DFT results

According to DFT-r2SCAN, a Br-on-Te substitution ($\mathrm{Br_{Te}}$) in Sc$_{5}$SbTe$_{4}$ in I4/m, tetragonal (1 in 12) has a density of states N(E) averaged over approximately E$_{F}$ ± 0.4 eV of 0.734 states/eV per atom.
According to DFT-HSE06, AlLaO$_{3}$ in P2$_{1}$/m, monoclinic has a lattice parameter a of 5.630 angstrom, a unit-cell parameter b of 3.906 angstrom, a unit cell dimension c of 6.803 angstrom, a mass density of 5.067 g/cm3, a mean nearest-neighbor separation of 1.903 angstrom and a mean La–neighbor distance (7 nearest neighbors) of 2.501 angstrom. When AlLaO3 (perovskite, R-3c) is measured, the density is 6.532 g/cm³ (from unit-cell volume).
According to DFT-HSE06, the In$_{4}$PdSr (100) surface in P2$_{1}$/m, monoclinic (13.2 Å film) has a theoretical band gap E$_{g}$ of 0.00 eV.
At the DFT-r2SCAN level, the (100) surface of Y2Pd2Au in P4/mbm (7.4 Å film) shows a mean nearest-neighbor separation of 2.797 angstrom, a slab thickness d between the centres of the outermost atoms of 6.195 angstrom and a smallest interatomic separation of 2.739 angstrom.